DFT results

Meep, on r²SCAN with the gap of HSE06 predicts that SrZnOS (R3m) has a WGP extinction ratio at 193 nm of 39.2 dB and a transmission of the wire grid at 193 nm of 20 %.
Meep, on r²SCAN with the gap of HSE06 gives CaZnOSe (R3m) a WGP extinction ratio at 193 nm of 36.8 dB and a transmission of the wire grid at 193 nm of 26 %.
Meep, on r²SCAN with the gap of HSE06 predicts that NaCa3Gd4Ti3Ta4NbO28 (P1) has a WGP extinction ratio at 193 nm of 40.6 dB and a transmission of the wire grid at 193 nm of 26 %.
Meep, on r²SCAN+D4 predicts that Nb4C3Cl2 (P-3m1) has a WGP extinction ratio at 193 nm of 29.9 dB and a transmission of the wire grid at 193 nm of 27 %.